First-principles data

Calculations on W(CO)6 adsorbed on GaN(0001), with NH2 on three in four of the top Ga atoms and NH3 on the rest (coverage 0.95 per nm², intact) with r²SCAN+rVV10 (remark: the slab has an unscreened polarization field) yield a deformation energy of the surface of 0.01 eV, a deformation energy of the adsorbate of 0.01 eV, an interaction energy of the deformed adsorbate and surface of -0.50 eV and a nonlocal dispersion term of the adsorption energy of -0.34 eV.
With r²SCAN+rVV10, we obtain for EtOH adsorbed on bare tetragonal W2N(001), of the β-Mo2N type (coverage 0.68 per nm², intact) (remark: the surface is metastable, as it has a lower form) a deformation energy of the surface of 0.07 eV, a deformation energy of the adsorbate of 0.04 eV, an interaction energy of the deformed adsorbate and surface of -1.44 eV and a nonlocal dispersion term of the adsorption energy of -0.33 eV.